* Ge<sub>5</sub>Si<sub>4</sub>C<sub>3</sub> (Pm): MS2 (remark: doubtful: it includes the strain energy of another functional's geometry) formation energy 0.4 eV/atom
* Zr3NbAl2C2 (P-6m2): DFT-PBEsol formation energy -0.7 eV/atom
* Zr<sub>2</sub>FeIr<sub>2</sub>CoAl<sub>2</sub> (P-4m2): DFT (r2SCAN) (remark: doubtful: it includes the strain energy of another functional's geometry) formation energy -0.8 eV/atom
* Rh2Al3 (P-3m1): RPA@r2SCAN formation energy -0.8 eV/atom
* potassium biselenite (KHSeO<sub>3</sub>) (P-1): DFT (LDA) formation energy -1.4 eV/atom; vs lab value: KHSeO3 (phase not stated): formation enthalpy = -773.49 kJ/mol (polycrystal, 298.15 K, solution calorimetry)
* ScAg2AsS4 (P2/m): PET-MAD-S 1.6+D3(BJ) (machine-learned potential) formation energy -0.8 eV/atom
* chalcopyrite cadmium germanium diarsenide: DFT-PBEsol formation energy -0.1 eV/atom; vs lab value: formation enthalpy = -64.8 kJ/mol
* InFeGaF6 (C2): rMS-RPBEl (remark: doubtful: it includes the strain energy of another functional's geometry) formation energy -2.1 eV/atom
* MgSiS<sub>3</sub> (C2/c): DFT (r2SCAN) formation energy -1.1 eV/atom
* palladium monotelluride (PdTe) (P6<sub>3</sub>mc): PET-OMAD-S (machine-learned potential) (remark: doubtful: it relaxed to a cell whose proportions differ from the given one's by over 8%) formation energy -0.1 eV/atom; vs lab value: PdTe (kotulskite, P63/mmc): formation enthalpy = -37.7 kJ/mol, or -0.195 eV/atom (298.15 K)
* Ba<sub>2</sub>TlNbO<sub>6</sub> (I4/m): MACE-MPA-0+D3(BJ) (machine-learned potential) formation energy -2.5 eV/atom
* Pb4BiSbBr2 (Imma): DFT (r2SCAN) formation energy -0.4 eV/atom
* strontium hexafluoroplumbate(IV) (SrPbF<sub>6</sub>) (R-3): DFT (LDA) formation energy -2.9 eV/atom
* Ca<sub>2</sub>Pd<sub>2</sub>TeSeO<sub>12</sub> (C2): r2SCAN+rVV10 formation energy -1.5 eV/atom
* Ca<sub>2</sub>LaBiO<sub>6</sub> (R-3): TM formation energy -2.5 eV/atom
* Sc<sub>8</sub>AsP<sub>3</sub>Sb<sub>4</sub> (I4/mmm): r2SCAN+SOC formation energy -1.3 eV/atom
* Gd<sub>9</sub>ZnGa<sub>2</sub> (Cmmm): SevenNet-0 (machine-learned potential) formation energy -0.3 eV/atom
* Lu4ZrAg5 (P4/mmm): DFT-PBEsol formation energy -0.3 eV/atom
* Au<sub>4</sub>AlGa<sub>3</sub>Te<sub>8</sub> (P1): DFT (r2SCAN) (remark: doubtful: it includes the strain energy of another functional's geometry) formation energy -0.3 eV/atom
* MgGaB<sub>4</sub> (P6/mmm): RPA@r2SCAN formation energy 0.1 eV/atom
* MgIn2SnAs4 (P1): DFT (r2SCAN) formation energy -0.4 eV/atom
* Fe8Si (I4/mmm), spins ferromagnetic: OFR2 (remark: doubtful: it includes the strain energy of another functional's geometry) formation energy 0.1 eV/atom
* AgZrP<sub>2</sub> (P4/nmm): MS-B86bl formation energy -0.6 eV/atom
* MgBeSe<sub>2</sub> (P3m1): PET-MAD-S 1.6 (machine-learned potential) formation energy -1.1 eV/atom